Simulation summary

Q: What does PBEsol give for NaPS$_{2}$ (Cc)?
A: The enthalpy of formation is -0.6 eV per atom.

Task: estimate the HSE06 result for LaSc$_{3}$ (Cmmm).
Answer: enthalpy of formation 0.1 eV per atom

Task: estimate the SCAN result for ordered Mg$_{0.75}$Hg$_{0.25}$Te (Cmmm) (remark: doubtful: it includes the strain energy of another functional's geometry).
Answer: enthalpy of formation -0.6 eV per atom

Q: What does vdW-DF2 give for Ir$_{2}$NiCuAl$_{4}$ (Cmmm)?
A: The enthalpy of formation is -0.7 eV per atom.

Task: estimate the TM result for NiAg (R-3m).
Answer: enthalpy of formation 0.2 eV per atom

Task: estimate the OFR2 result for beta-zinc molybdate.
Answer: enthalpy of formation -1.9 eV per atom
Experiment gives ZnMoO4 (P-1) a formation enthalpy of -1139.7 kJ/mol.

Q: What does WC give for In4AlAs5 (I-4m2) (remark: doubtful: it includes the strain energy of another functional's geometry)?
A: The enthalpy of formation is -0.3 eV per atom.

Q: What does PBEsol give for NbNiRhAl$_{3}$ (I4/mmm)?
A: The enthalpy of formation is -0.7 eV per atom.